transition-state theory on RPBE//r²SCAN+rVV10 run on low-cristobalite SiO2(101) with 4.9 single silanol groups per square nanometre, reaction O-HfCl3* + glycol → O-HfCl2(OCH2CH2OH)* + HCl (co-reactant's ligand exchange; following O-H* + HfCl4 → O-HfCl3* + HCl; the grafted Hf is bonded to one O and one OH of the surface), lateral cell area of 1.63 nm² (remark: r2SCAN+rVV10 missed its lab check on barriers; a lower path may exist; the products lie above the transition state) finished: log rate (base 10, s⁻¹ per free site) with the gas at 1 Torr as the initial state, at 300 °C = -1.6, log rate (base 10, s⁻¹ per free site) with the gas at 1 Torr as the initial state, at 400 °C = -1.5, log k (base 10, s⁻¹) referenced to the adsorbed state, T = 100 °C = 5.1, log k (base 10, s⁻¹) referenced to the adsorbed state, T = 200 °C = 6.6, log k (base 10, s⁻¹) referenced to the adsorbed state, T = 300 °C = 7.6, log k (base 10, s⁻¹) referenced to the adsorbed state, T = 400 °C = 8.3
transition-state theory on ωB97M-V//r²SCAN+rVV10 run on Si0.5Ge0.5(100)-2×1 capped with one H per dimer atom, etch step (*Ge)2(*SiH)Ge(OH) + H2O(g) → (*Ge)2Ge(OH)2 + *SiH2 (H2O breaking the Ge-Si dimer bond), A = 1.22 nm² per surface cell (remark: r2SCAN+rVV10 missed its lab check on barriers; one random arrangement of the alloy) finished: lg(r/s⁻¹) per free surface site at 25 °C, starting from the gas at a pressure of 1 Torr = -15.5, lg(r/s⁻¹) per free surface site at 250 °C, starting from the gas at a pressure of 1 Torr = -7.8, lg(r/s⁻¹) per free surface site at 600 °C, starting from the gas at a pressure of 1 Torr = -3.6, common logarithm of the elementary-step rate constant in s⁻¹ at 25 °C, referenced to the adsorbed state = -13.5, common logarithm of the elementary-step rate constant in s⁻¹ at 250 °C, referenced to the adsorbed state = -2.5, common logarithm of the elementary-step rate constant in s⁻¹ at 600 °C, referenced to the adsorbed state = 3.3
transition-state theory on HSE06-D3(BJ)//r²SCAN+rVV10 with a CCSD(T) cluster correction run on Si(111) with a full layer of F, one on each top Si atom, etch step (*Si)2SiF2 + HF(g) → (*Si)SiF3 + *SiH (HF breaking the Si-Si back bond; once the site has reacted with 1 F2), A = 1.15 nm² per surface cell (remark: r2SCAN+rVV10 missed its lab check on barriers; an adsorbed atom starts beneath the surface) finished: lg(r/s⁻¹) per free surface site at 25 °C, starting from the gas at a pressure of 1 Torr = -20.6, lg(r/s⁻¹) per free surface site at 250 °C, starting from the gas at a pressure of 1 Torr = -10.6, lg(r/s⁻¹) per free surface site at 600 °C, starting from the gas at a pressure of 1 Torr = -5.3
transition-state theory on r²SCAN+rVV10 run on OH/NH-terminated β-Si3N4(0001) (6.0 OH/nm², 6.0 NH/nm²), etch step (*N)2(*NH)SiF + HF(g) → (*N)2SiF2···*NH2 (HF adding across the Si-N back bond (to *NH)), 1.50 nm² slab model (remark: this method missed its lab check on barriers; the surface is metastable, as it has a lower form) finished: log10 of the rate of passage through the TS in s⁻¹ per free site from the gas-phase reactant at 1 Torr and 25 °C = -9.8, log10 of the rate of passage through the TS in s⁻¹ per free site from the gas-phase reactant at 1 Torr and 250 °C = -4.6, log10 of the rate of passage through the TS in s⁻¹ per free site from the gas-phase reactant at 1 Torr and 600 °C = -1.8, decadic logarithm of the barrier-crossing rate constant in s⁻¹ from the adsorbed state at 25 °C = -7.4, decadic logarithm of the barrier-crossing rate constant in s⁻¹ from the adsorbed state at 250 °C = 1.0, decadic logarithm of the barrier-crossing rate constant in s⁻¹ from the adsorbed state at 600 °C = 5.4